{"compound": "MgCa2F6", "space_group": "P-31m", "method": "r2SCAN", "unit-cell parameter a [angstrom]": 5.624, "c lattice constant [angstrom]": 4.405, "crystallographic density Dx [g/cc]": 3.007, "⟨dNN⟩ [angstrom]": 2.083, "smallest first-neighbour distance of fluorine [angstrom]": 2.033, "longest F bond length in the first coordination shell [angstrom]": 2.255}